Computed values

r2SCAN gives Hf₃NiIr₂Zn₂Al (Amm2, no. 38) a closest Ni–Al contact distance of 2.40 Å, a closest Ni–Zn contact distance of 2.48 Å, a closest Ir–Al contact distance of 2.69 Å and a closest Hf–Ir contact distance of 2.74 Å.